Task: estimate the MACE-MPA-0 (machine-learned potential) result for the (0001) face of rhombohedral Ta2Co3Au2 (R-3m, #166) (t_film = 6.6 Å).
Answer: surface energy σ 1.2 J/m^2

Task: estimate the hybrid DFT (HSE06) result for the (11-20) face of hexagonal SrTiSn3 (P63/mmc, #194) (t_film = 10.4 Å) (remark: doubtful: it includes the strain energy of another functional's geometry).
Answer: surface energy σ 1.0 J/m^2